Simulation summary

Q: What does r²SCAN+rVV10 give for the etch step (*Ge)(*Si)GeF2 + H(g) → (*Si)GeHF2 + *Ge• (H• breaking the Ge-Ge back bond; once the site has reacted with 1 F2) on Si0.5Ge0.5(100)-(2×1), with one F on each dimer atom (at a site with one Ge that starts bonded to F at 1.72, F at 1.78, Si at 2.40 and Ge at 2.43 Å, whose 2.43 Å bond breaks, 1.22 nm² cell) (remark: not checked against measurements; one random arrangement of the alloy)?
A: The energy of the product state with respect to the non-interacting reactants is -1.07 eV and the E(product) − E(separated reactants) at the best site found is -1.34 eV.

Q: What does HSE06-D3(BJ)//r²SCAN+rVV10 with a ωB97M-V cluster correction give for the etch step (*N)3Si(NH2) + HCl(g) → (*N)2SiCl(NH2) + *NH (HCl breaking the Si-N back bond) on NH2/NH-terminated β-Si3N4(10-10) (4.5 NH2/nm², 4.5 NH/nm²) (1.32 nm² cell) (remark: not checked against measurements)?
A: The energy of the product state with respect to the non-interacting reactants is 0.51 eV.

Q: What does RPBE//rev-vdW-DF2 give for the surface step CH3C(O)2CHC(CH3)O* + O* → CH3C(O)2CHC(CH2)O* + OH* on the (100) face of rhodium (remark: not checked against measurements)?
A: The ΔE_r (each adsorbed species calculated separately) is -0.55 eV.

Task: estimate the r²SCAN+rVV10//rev-vdW-DF2 result for the elementary step Al(CH3)3* → Al(CH3)2* + CH3* over the Al termination of RuAl(100) in the presence of preadsorbed fluorine (14.9 atoms/nm²) (1.07 nm² cell) (remark: this method puts whole depositions too far uphill; the surface itself rearranges).
Answer: ΔE_r (each adsorbed species calculated separately) -0.77 eV

Task: estimate the RPBE//r²SCAN+rVV10 result for the ligand transfer F* + Al(C2H5)3 → C2H5* + AlF(C2H5)2, which hands C2H5 to a top Al atom (originally bonded to 3 O and 3 F) on fluorinated (0001)-oriented alpha-phase Al2O3, fluorine areal density 15.3×10¹⁴ cm⁻² (1.37 nm² cell) (remark: not checked against measurements; a surface atom is also pulled from its site; the product has a lower form).
Answer: E_rxn, isolated reactants to isolated products 1.26 eV and energy to desorb the gaseous product 0.53 eV

Q: What does RPBE//rev-vdW-DF2 give for decomposition of adsorbed NH2NH to adsorbed NH2 and adsorbed NH on the Pt(111) surface (remark: not checked against measurements)?
A: The ΔE_r (each adsorbed species calculated separately) is -0.72 eV.

Task: estimate the r²SCAN+rVV10 result for the etch step (*Si)(*SiH)SiBr2 + Br2(g) → (*Si)SiBr3 + *SiHBr (Br2 breaking the Si-Si chain bond; once the site has reacted with 1 HBr) on Si(110) surface with each topmost Si atom bonded to one H atom (1.25 nm² cell) (remark: not checked against measurements; a ligand bridges two atoms, which the equation doesn't show).
Answer: energy of the product state with respect to the non-interacting reactants -0.19 eV

Task: estimate the r²SCAN+rVV10//rev-vdW-DF2 result for the reaction SiH2Cl2* → SiHCl2* + H* on Ru/Si-terminated CsCl-type RuSi(110) precovered with 7.2 Cl per nm² (0.97 nm² cell) (remark: not checked against measurements; the layer rearranges into a higher form than its reference, and a lower one may exist; an adsorbed state may be short-lived).
Answer: ΔE_r (each adsorbed species calculated separately) 0.03 eV

Task: estimate the ωB97M-V//r²SCAN+rVV10 result for the ligand transfer F* + AlCl(CH3)2 → Cl* + AlF(CH3)2, which hands Cl to a top Al atom (originally bonded to 6 F; already with 1 Cl in place of as many F) on six-coordinate site of α-AlF3(01-12) (1.92 nm² cell) (remark: not checked against measurements; the ligand ends on another atom).
Answer: E_rxn, isolated reactants to isolated products 0.09 eV

Task: estimate the r²SCAN+rVV10 result for the reaction Zn-O + HF → Zn-F + H-O of one molecule with one Zn-O bond in amorphous Zn2SiO4 (mean over 3 typical bonds) (remark: this method missed its lab check on reaction energies; a learned potential made the glass; the search is unsure in glasses with a metal; many such bonds gave no path; at some sites the attacked bond doesn't fully break).
Answer: energy of reaction from the separated gas molecule and glass, negative when energetically favored 0.40 eV

Q: What does RPBE//rev-vdW-DF2 give for the reaction CH* → C* + H* on Al-terminated D023-ZrAl3(110) (remark: not checked against measurements)?
A: The ΔE_r (each adsorbed species calculated separately) is 0.76 eV.

Q: What does PBE0-D3(BJ) on r²SCAN+rVV10 geometries give for the reaction Si-O + NH3 → Si-NH2 + H-O of one molecule with one Si-O bond in TiSi2O6 in non-crystalline form (at one 1.64 Å bond picked for a low transition state, with the attacked Si bonded to 4 O, and the leaving O to 1 Si and 1 Ti at an angle of 140° to the bond) (remark: the same calculation in r2SCAN+rVV10 missed its lab check on reaction energies; a learned potential made the glass; the search is unsure in glasses with a metal)?
A: The energy of reaction from the separated gas molecule and glass, negative when energetically favored is -0.78 eV.